| formula | space group | system | theory | remark | computed direct band gap [eV] | lab value |
|---|---|---|---|---|---|---|
| CdSnSCl2 | Cmcm | sheet, 1 layer | r2SCAN | - | 3.424 | - |
| SSe3Sn2 | Cm | 2D slab, 2-layer | HSE06+D3 | - | 1.688 | - |
| GeO4Ra2(001) surface | I4/mmm | 6.7 Å thick film | r2SCAN+D3(BJ) | - | 2.264 | - |
| AuGaTe2 | Ibam | - | r2SCAN+D3(BJ) | doubtful: the gap is so narrow that the bands may be crossed or inverted | 0.034 | - |
| CdK2S4Sn(100) surface | C2 | 7.1 Å thick film | HISS | - | 3.458 | - |
| O2Sn | Pnma | - | HISS | - | 4.319 | O2Sn (tetragonal, P42/mnm): band gap 3.6 eV |
| F2HTl(100) surface | I4/mcm | 5.9 Å thick film | LDA | - | 3.777 | - |
| GeO4Sn | C2/m | - | r2SCAN | - | 3.071 | - |
| GaInSTe | P-3m1 | - | HSE06+D3 | - | 0.576 | - |
| LiAgC2 | P-6m2 | (11-20) surface, 9.4 Å film | PBEsol | - | 1.671 | - |
| PbTe2 | Pnnm | - | HSE06 | - | 0.889 | - |
| SSb2Te2 | P2/m | - | LDA | doubtful: the gap is so narrow that the bands may be crossed or inverted | 0.236 | - |